Simulation summary

formula; space group; method; remark; energy of mixing from AlN and AlP in the Fm-3m structure [meV/atom]
tetragonal Al₂PN; P4/mmm, no. 123; DFT-HSE06; doubtful: it includes the strain energy of another functional's geometry; 659.5